Simulation summary

* FNbO2 (Ima2, no. 46): r²SCAN maximum Pockels coefficient r_max 62.3 pm/V, maximum electro-optic figure of merit n³r 664 pm/V, max. EO figure of merit n³r/εr (εr parallel to the field) 18.3 pm/V